Calculated properties

[WC] TaIrSn [F-43m, No. 216]: m_h* (harmonic average over directions) = 0.698 m₀
[r²SCAN] BaSnSeTe [Pmm2] (remark: doubtful): m_h* (harmonic average over directions) = 0.148 m₀
[r²SCAN] MgCdPt2O6 [R3, No. 146]: m_h* (harmonic average over directions) = 2.032 m₀
[MGGAC] KSeO2Br [P2_1/m, No. 11] (remark: doubtful): m_h* (harmonic average over directions) = 0.633 m₀
[mTASK] MgSc2Se4 [R-3m, No. 166]: m_h* (harmonic average over directions) = 1.281 m₀
[GGA-PBEsol] CsRbPdH4 [P-4n2, No. 118] (remark: doubtful): m_h* (harmonic average over directions) = 8.067 m₀
[LAK] CsTlInNbTe4 [I222, No. 23] (remark: doubtful): m_h* (harmonic average over directions) = 0.569 m₀
[GGA-PBEsol] NaAlZrO4 [I-4, No. 82]: m_h* (harmonic average over directions) = 3.392 m₀, modulus of rigidity (Hill average) = 20.01 GPa, polycrystalline Young's modulus (Hill) = 51.20 GPa, c11 = 67.24 GPa, c12 = 26.41 GPa
[r²SCAN] TiSiC2 [R3m, No. 160] (remark: doubtful): m_h* (harmonic average over directions) = 0.768 m₀
[TASK] GaAl2BN4 [R3m, No. 160]: m_h* (harmonic average over directions) = 0.642 m₀
[GGA-PBEsol] Cs2Hg3Pb2S8 [P-1, No. 2]: m_h* (harmonic average over directions) = 1.035 m₀, modulus of rigidity (Hill average) = 7.69 GPa, polycrystalline Young's modulus (Hill) = 20.03 GPa, Voigt-Reuss-Hill Poisson ratio ν_VRH = 0.302, longitudinal sound speed in the polycrystalline material = 2.160 km/s
[r2SCAN+rVV10] Sn3TeSe5 [R3] (remark: doubtful: it relaxed to a cell whose proportions differ from the given one's by over 8%): m_h* (harmonic average over directions) = 0.728 m₀, modulus of rigidity (Hill average) = 18.38 GPa, polycrystalline Young's modulus (Hill) = 46.09 GPa, highest phonon frequency at q = 0 for the cell used in the calculation = 240.5 cm-1, enthalpy of mixing ΔH_mix from the P-3m1 end members SnSe2 and SnTe2 = 8.893 meV/atom, Voigt-Reuss-Hill Poisson ratio ν_VRH = 0.253